trigonal SnHgSe (P3m1, No. 156), (112̄0) surface plane, thickness t = 10.3 Å / r2SCAN meta-GGA / E_vac − E_CBM: 3.74 eV
Sc2CF2, sheet / GAM / E_vac − E_CBM: 3.89 eV